First-principles data

SrYMg2Au4 (No. 166) was studied in r²SCAN, where its principal component of the electric field gradient at the magnesium site equals 2.24 ×10²¹ V/m², its asymmetry parameter of the electric field gradient at Mg equals 0.00, its Mg quadrupolar coupling constant CQ (absolute value) equals 10.8 MHz and its highest zero-field quadrupole resonance frequency of the Mg nuclei equals 3.23 MHz.